First-principles data

- m-zirconium dioxide, Ti–Mg complex (Ti_Zr–Mg_Zr): HSE (remark: the host may rearrange around Mg_Zr–Ti_Zr(+1)) charge-state transition level (+/0) referenced to the VBM 0.36 eV, charge-state transition level (+/0) under the CBM 4.85 eV